Computed values

Formula, System, Functional, Remark, Result
OH-terminated α-Al2O3(0001) with 15.3 bridging OH nm⁻², "band of the symmetric Si-H stretch of SiH3 bonded to O (one mode per cell) at the reacting site after the step O-H* + SiH3(NSi2H6) → O-SiH3* + disilazane, lateral cell size 1.4 nm²", GGA-PBEsol, such values missed their lab check in r2SCAN+rVV10; the product may have lower forms, band position (harmonic approximation) 2128 cm⁻¹
a-InGaZnO (In:Ga:Zn = 1:3:6), "O atom (bonded to 1 Ga and 3 Zn; 3.62 Å from the defect) at interstitial H (charge -1; as H on metal; nearest metals Zn at 1.6 Å, Zn at 1.7 Å, Zn at 2.7 Å, Zn at 3.0 Å and Zn at 3.0 Å)", HSE06 on r²SCAN geometries, such values missed their lab check; a learned potential made the glass; usually not the lowest form at this charge, ¹⁷O quadrupolar coupling constant C_Q -3.33 MHz
"short-circuited Pt/PbTiO3/Pt heterostructure (tetragonal P4mm film, all layers (001)-oriented)", "25 cation planes thick, ending in PbO, fcc Pt strained to fit the film, abrupt single-domain model, at the interface that the polarization points away from", r²SCAN+rVV10, not checked against measurements, "film–electrode spacing, measured from the outermost cations to the first electrode plane 2.60 Å; electrode rumpling (first atomic layer) 0.29 Å; Q_Bader/A of the electrode's nearer half 0.89 e/nm²; average Bader charge of the film's outermost O atoms -1.06 e; z(outermost O) − z(outermost cations) in the film (z pointing outward) 0.47 Å"
the reaction Ru(acac)2(CO)2* + H* → Ru(acac)(CO)2* + Hacac* on Ru(0001) precovered with 5.0 H per nm², "1.59 nm² cell, Hacac: acetylacetone (enol), acac: acetylacetonate", harmonic transition-state theory on rev-vdW-DF2, "this method missed its lab check on clean surfaces' barriers; the search may have missed a lower arrangement of the layer; only an estimate, as no saddle converged; may be too fast, as any rise to the separated fragments isn't counted", log10 of the forward reaction rate per site in s⁻¹ at unit coverages and 200 °C 0.1; log10 of the forward reaction rate per site in s⁻¹ at unit coverages and 300 °C 2.6; log10 of the forward reaction rate per site in s⁻¹ at unit coverages and 400 °C 4.3
gas-phase dissociation Mo(NCMe)2⁺ → Mo(NCMe) + MeCN⁺, NCMe: acetonitrile, ωB97M-V//ωB97X-D3(BJ), not checked against measurements, energy change on dissociation at 0 K 8.46 eV
t-ZrO2:Lu (P42/nmc) with 6.25% Lu on the cation sublattice and 1.56% charge-compensating V_O on the O sublattice, "zero external stress, random alloy modelled by one Zr30Lu2O63 SQS", LDA, the same calculation in r2SCAN+rVV10 missed its lab check, relative energy with respect to the ferroelectric Pca2_1 phase -17.1 meV per formula unit
gas-phase reaction Zr(nPr)4 → ZrH(nPr)3 + propene, -, transition-state theory on ωB97M-V, not checked against measurements; the saddle lies below the separated products, log10 of the high-pressure-limit rate constant in s⁻¹ at 200 °C 1.6; log10 of the high-pressure-limit rate constant in s⁻¹ at 300 °C 3.5; log10 of the high-pressure-limit rate constant in s⁻¹ at 400 °C 4.9
pristine Cu(111) compared to a-SiO2 with a surface OH density of 4.1 per nm², "initial uptake of tetrakis(dimethylamido)zirconium after the inhibitor butanethiol (100 Pa; a full layer wherever it stays), precursor partial pressure 10 Pa", transition-state theory on rev-vdW-DF2//r²SCAN+rVV10 (no better than guessing on published processes), "this method missed its lab check on sticking probabilities; first steps on ideal surfaces, not a film's selectivity; one patch of a glass that a learned potential made; the limits are for a further step that takes 1 s or no time; the slab has a lower form; this approach missed its lab check on selectivity; uptake on Cu(111) is rough; uptake on SiO2 may be too high", "lower bound on log10 of the ratio of uptake rates, Cu(111) to SiO2, at 150 °C -41.7; lower bound on log10 of the ratio of uptake rates, Cu(111) to SiO2, at 250 °C -35.4; upper end of the range of log10(rate on Cu(111) / rate on SiO2) for uptake at 150 °C -34.3; upper end of the range of log10(rate on Cu(111) / rate on SiO2) for uptake at 250 °C -29.4"
a-InGaZnO (In:Ga:Zn = 2:1:1), "O atom (bonded to 1 Ga and 2 Zn; 3.99 Å from the defect) at interstitial H (charge +1; as a hydroxyl; nearest metals In at 2.6 Å, In at 2.7 Å, In at 2.7 Å, Zn at 2.8 Å and Ga at 3.2 Å)", r²SCAN, "not checked against measurements; a learned potential made the glass; without the cell's charged background, about 0.2 eV higher per unit of positive charge; with the core hole its sign may differ", "O 1s XPS binding energy shift (initial-state approximation) referenced to the mean of all O sites in the defect-free film -0.16 eV; initial-state contribution to the O 1s binding energy shift, referenced to the same atom with no defect present 0.07 eV"
aqueous reaction H3PO4 + H6O10Si6 (SMILES O[Si]12O[SiH]3O[SiH]4O[SiH](O3)O[SiH](O[SiH](O4)O1)O2) → H9O14PSi6 (SMILES O=P(O)(O)O[Si]1(O)O[SiH]2O[SiH]3O[SiH](O)O[SiH](O3)O[SiH](O2)O1), "1 M in pure H2O, no dissociation, no explicit solvent waters", ωB97M-V/C-PCM//B3LYP-D4, checked against only a few measurements, reaction Gibbs energy Δ_rG at 25 °C 26.4 kJ mol⁻¹
TeF4⁺ formation from gas-phase TeF5 (e⁻ + TeF5 → TeF4⁺ + F + 2e⁻), -, PBE0-D3(BJ)//ωB97X-D3(BJ), not checked against measurements, minimum energy thermochemically required for the reaction at 0 K 13.76 eV
Ruddlesden–Popper (RP) compound Sr5Ti4O13, "(001) film clamped to the lattice of SrVO3, space group Ccce, the ideal Ruddlesden-Popper cell's axes a ≤ b, single domain at 0 K and fixed strain", GGA-PBEsol, the same calculation in r2SCAN+rVV10 missed its lab check, through-thickness large-signal dielectric constant κ for a ±1 MV/cm field swing 75.0; through-thickness polarization induced by a 1 MV/cm field 6.55 μC cm⁻²; dielectric energy storage density under a field of 1 MV/cm perpendicular to the film 3.19 J/cm³
the reaction SiF* → F* + Si* on Mo(110), -, rev-vdW-DF2, this method missed its lab check, activation barrier relative to the adsorbed reactant 1.04 eV
a-InGaZnO (In:Ga:Zn = 2:2:1) with one O atom replaced by Cl, "threefold O site in the pristine host with Ga at 1.86 Å and In at 2.09 and 2.23 Å, E_F = E_C, ½Cl2 and ½O2 as references", HSE06 (relaxed in HSE06), a learned potential made the glass; not checked against measurements; one site in one model, defect formation energy E^f[X^q] for q = +1 1.09 eV
tetragonal polymorph of ZrO2 (P42/nmc) with 6.25% of its cation sites taken by La and 3.12% by Mo, "zero external stress, random alloy modelled by one Zr29La2MoO64 SQS", HSE, not checked against measurements, tr(ε_∞)/3 4.73
amorphous Si3N4 with 4.3 NH2 and 4.3 NH per nm², "reaction N-H* + MoCl5 → N-MoCl4* + HCl, 1.16 nm² cell, gas at 10 Pa", transition-state theory on r²SCAN+rVV10, this method missed its lab check on sticking probabilities; its edge-sharing tetrahedra may be unusually reactive; one patch of a glass that a learned potential made; the slab has a lower form, log10 of the reactive sticking coefficient at 250 °C 0.0
non-crystalline In-Zn oxide of metal composition In:Zn = 1:1, "O atom (bonded to 3 In and 1 Zn; 2.43 Å from the defect) at an O vacancy holding two H (charge +2; as one H on metal and a hydroxyl; the missing O was bonded to 4 In; nearest metals In at 2.0 Å, In at 2.1 Å, In at 2.4 Å, In at 2.6 Å and In at 3.5 Å)", r²SCAN, "not checked against measurements; a learned potential made the glass; without the cell's charged background, about 0.2 eV higher per unit of positive charge; with the core hole its sign may differ", "O 1s XPS binding energy shift (initial-state approximation) referenced to the mean of all O sites in the defect-free film 0.24 eV; initial-state contribution to the O 1s binding energy shift, referenced to the same atom with no defect present 0.75 eV"
non-crystalline Ga-Zn oxide of metal composition Ga:Zn = 1:1, "Zn atom (bonded to 4 O; 3.55 Å from the defect) at an O vacancy holding one H (charge -1; as H on metal; the missing O was bonded to 3 Ga; nearest metals Ga at 1.8 Å, Ga at 1.9 Å, Ga at 2.3 Å, Zn at 3.1 Å and Zn at 3.2 Å)", r²SCAN, "such values missed their lab check; a learned potential made the glass; metals trap two of the electrons, and in HSE06 such forms are almost never as stable as charge +1", ⁶⁷Zn quadrupolar coupling constant C_Q 17.3 MHz; asymmetry η_Q of the quadrupole coupling tensor 0.60
clean Si0.25Ge0.75(001)-2×1, "band of the antisymmetric Si-H stretch of SiH3 bonded to Si (one mode per cell) at the reacting site after the step Si2H6(g) → Si2H5* + H* (at the two atoms of one dimer (bare Si and bare Si)), 2.5 nm² cell", GGA-PBEsol, the product may have lower forms, avg. bond length (stretching bonds) 1.500 Å
the gas-phase dissociative electron attachment e⁻ + In(MeCp)Me2 → In(MeCp)Me + CH3⁻, -, ωB97M-V//ωB97X-D3(BJ), not checked against measurements, minimum energy thermochemically required for the reaction at 0 K 2.49 eV
amorphous SiO2 with a surface F density of 4.1 nm⁻², "reaction MoCl5 → MoCl4* + Cl*, 1.45 nm² supercell, gas pressure 10 Pa", transition-state theory on HSE06-D3(BJ)//r²SCAN+rVV10, r2SCAN+rVV10 missed its lab check on sticking probabilities; one patch of a glass that a learned potential made; the slab has a lower form; with estimated vibrations, "common logarithm of the net per-site reaction rate in s⁻¹ at 150 °C, competition from other reactions ignored -25.7; common logarithm of the net per-site reaction rate in s⁻¹ at 250 °C, competition from other reactions ignored -21.0; common logarithm of the net per-site reaction rate in s⁻¹ at 350 °C, competition from other reactions ignored -17.8; common logarithm of the net per-site reaction rate in s⁻¹ at 450 °C, competition from other reactions ignored -15.5"
gaseous CCl2Br2, name: dibromodichloromethane, ωB97M-V//ωB97X-D3(BJ), -, ionisation energy (vertical) 10.54 eV
substitutional N on the O site in amorphous Ga-Zn-O (Ga:Zn = 1:2), "O site with d(O–Ga) = 1.87 Å and d(O–Zn) = 1.99, 2.20, 2.21 Å in the defect-free cell", DD-PBE0, "a learned potential made the glass; not checked against measurements, and a related check on crystals missed; one site in one model", transition level (−1/+1) below E_c 1.95 eV; transition level (−1/+1) above E_v 1.83 eV
clean W(110) + 4.7 O/nm², "recoil ejection of O from the surface, outward normal impulse on the oxygen atom, bound to the surface via 3 tungsten neighbors and recessed 0.01 Å from the highest atom, recoil energy 7.779 eV, one trajectory in a 0.85 nm² cell at 0 K", r²SCAN molecular dynamics, -, F_restoring on O at t = 5.76 fs 5.11 eV/Å; F_restoring on O at t = 12.83 fs 5.07 eV/Å; F_restoring on O at t = 22.98 fs 1.98 eV/Å; F_restoring on O at t = 34.59 fs 1.04 eV/Å; F_restoring on O at t = 52.06 fs 0.42 eV/Å